First-principles data

Calculations on Sn substituting for Ge in Sc5Ge2Te2 (Cmce) (1 in 8) with DFT-LDA (remark: doubtful: it includes the strain energy of another functional's geometry) yield a substitutional energy of 0.62 eV.
With GGA-PBEsol, we obtain for a Ga-on-Al substitution (Ga$_{\mathrm{Al}}$) (13-fold site) in TiFe$_{2}$Al$_{5}$ (I4/mmm) (1 in 20) (remark: doubtful: it relaxed to a cell whose proportions differ from the given one's by over 8%) a substitutional energy of 0.16 eV.
With MACE-MPA-0 (machine-learned potential), we obtain for a Sn-on-As substitution (Sn$_{\mathrm{As}}$) (site 4 of 4) in InGa$_{6}$As$_{7}$ (Imm2) (1 in 14) a substitutional energy of 1.04 eV.
With HSE, we obtain for an Al-on-Pb substitution (Al$_{\mathrm{Pb}}$) (next to 6 Te) in Pb$_{7}$S$_{2}$Te$_{5}$ (P-1) (1 in 14) a substitutional energy of 0.77 eV.
With GGA-PBEsol, we obtain for a Ge-on-In substitution (Ge$_{\mathrm{In}}$) (site 3 of 4) in In$_{4}$Al$_{4}$P$_{7}$As (Pm) (1 in 8) a substitutional energy of 0.97 eV.
With SOGGA, we obtain for a Mn-on-Ir substitution (Mn$_{\mathrm{Ir}}$) (8-fold site) in Hf$_{4}$Ir$_{3}$Cu (I4/mmm) (1 in 12) (remark: doubtful: it includes the strain energy of another functional's geometry) a substitutional energy of 1.12 eV.
With GGA-PBEsol, we obtain for a Ca-on-Sr substitution (Ca$_{\mathrm{Sr}}$) in Sr$_{2}$PdCu$_{3}$Sn$_{4}$ (C222) (1 in 6) a substitutional energy of 0.21 eV.
With r²SCAN, we obtain for a Cu-on-Pd substitution (Cu$_{\mathrm{Pd}}$) (next to 8 Pd and 4 Ta) in TaPd$_{6}$Te (P4/mmm) (1 in 24) a substitutional energy of 0.37 eV.
Calculations on a Sn-on-Ga substitution (Sn$_{\mathrm{Ga}}$) (site 2 of 3) in Mg$_{2}$CuGa$_{8}$ (Cmmm) (1 in 24) with r²SCAN yield a substitutional energy of 0.35 eV.
With r2SCAN-L, we obtain for a Sn-on-Al substitution (Sn$_{\mathrm{Al}}$) (site 1 of 5) in In$_{2}$Al$_{5}$As$_{6}$Sb (Cm) (1 in 10) (remark: doubtful: it includes the strain energy of another functional's geometry) a substitutional energy of 1.70 eV.
Calculations on Zn substituting for Ag in AgIBr2 (C2/m) (1 in 8) with r2SCAN+SOC (remark: doubtful: it includes the strain energy of another functional's geometry) yield a substitutional energy of -0.47 eV.
Calculations on Hf substituting for Pb in beta-PbO (Pbcm) (1 in 16) with BEEF-vdW (remark: doubtful: it includes the strain energy of another functional's geometry) yield a substitutional energy of -2.58 eV.
Calculations on a Ti-on-In substitution (Ti$_{\mathrm{In}}$) (next to 4 P) in In$_{4}$AlP$_{3}$Sb$_{2}$ (I-4m2) (1 in 12) with r2SCAN+rVV10 yield a substitutional energy of -0.14 eV.
Calculations on a Bi-on-Ge substitution (Bi$_{\mathrm{Ge}}$) (site 2 of 3) in BaSrGe$_{3}$ (C2/c) (1 in 18) with GGA-PBEsol yield a substitutional energy of 0.14 eV.
Calculations on an As-on-S substitution (As$_{\mathrm{S}}$) in AgCu$_{2}$GaS$_{4}$ (I-42m) (1 in 16) with MACE-MPA-0 (machine-learned potential) yield a substitutional energy of 1.08 eV.
Calculations on a Lu-on-Mg substitution (Lu$_{\mathrm{Mg}}$) in rock-salt MgSe (Fm-3m) (1 in 27) with HSE (remark: doubtful) yield a substitutional energy of -0.48 eV.
With r2SCAN+rVV10, we obtain for a Mo-on-Al substitution (Mo$_{\mathrm{Al}}$) in ScAlO$_{3}$ perovskite (1 in 8) a substitutional energy of 5.02 eV.
With rVV10, we obtain for a S-on-Se substitution (S$_{\mathrm{Se}}$) in 1T-VSe$_{2}$ (1 in 18) a substitutional energy of -0.53 eV.
Calculations on a Hf-on-Y substitution (Hf$_{\mathrm{Y}}$) in Y$_{2}$IrNi (Fm-3m) (1 in 16) with PET-OMAD-S (machine-learned potential) yield a substitutional energy of -0.27 eV.
With GGA-PBEsol, we obtain for a Ga-on-Si substitution (Ga$_{\mathrm{Si}}$) (3-fold site) in Yb$_{3}$Si$_{5}$ (P31m) (1 in 15) a substitutional energy of 0.36 eV.
Calculations on a C-on-Si substitution (C$_{\mathrm{Si}}$) in Zn$_{2}$SiO$_{4}$-II (1 in 8) with HSE yield a substitutional energy of 5.92 eV.
Calculations on In substituting for Ir (site 1 of 3) in La2Ir4NiGe3 (P-4m2) (1 in 12) with GGA-PBEsol yield a substitutional energy of 1.77 eV.
Calculations on a K-for-Rb substitution in tetragonal CsRbOsO4 (I-4) (1 in 4) with DFT-LDA (remark: doubtful: it includes the strain energy of another functional's geometry) yield a substitutional energy of -0.01 eV.
With HSE, we obtain for a Mg-on-Zn substitution (Mg$_{\mathrm{Zn}}$) (6-fold site) in Ti$_{3}$Zn$_{3}$N (Fd-3m) (1 in 12) a substitutional energy of 0.90 eV.
Calculations on a Te-on-Sb substitution (Te$_{\mathrm{Sb}}$) in NaMgSb (P4/nmm) (1 in 16) with GGA-PBEsol yield a substitutional energy of -0.13 eV.
With GGA-PBEsol, we obtain for a Pb-on-In substitution (Pb$_{\mathrm{In}}$) in Au$_{5}$In (P4/mmm) (1 in 4) a substitutional energy of 0.69 eV.
Calculations on a Pt-on-Fe substitution (Pt$_{\mathrm{Fe}}$) in NbFeNiGa (I-4m2) (1 in 8) with HSE yield a substitutional energy of -1.70 eV.
With GGA-PBEsol, we obtain for an O-on-N substitution (O$_{\mathrm{N}}$) (4-fold site) in Li$_{3}$H$_{3}$N$_{2}$ (Pm) (1 in 8) a substitutional energy of -0.46 eV.
Calculations on a Sb-on-Pb substitution (Sb$_{\mathrm{Pb}}$) (next to 3 S and 3 Se) in Pb$_{5}$S$_{2}$Se$_{2}$Te (Cm) (1 in 15) with HSE yield a substitutional energy of 1.60 eV.
With r²SCAN, we obtain for a vanadium-on-Ta substitution (next to 4 Mo and 4 Ta) in Ta$_{7}$Mo (P-1) (1 in 28) a substitutional energy of 0.39 eV.
Calculations on Pb substituting for Mo in TiWMo2Co12 (P-6m2) (1 in 6) with r2SCAN+SOC (remark: doubtful: it includes the strain energy of another functional's geometry) yield a substitutional energy of 2.70 eV.
Calculations on a Co-on-Ni substitution (Co$_{\mathrm{Ni}}$) in Ni$_{4}$AgIn (F-43m) (1 in 16) with BEEF-vdW (remark: doubtful: it includes the strain energy of another functional's geometry) yield a substitutional energy of 0.39 eV.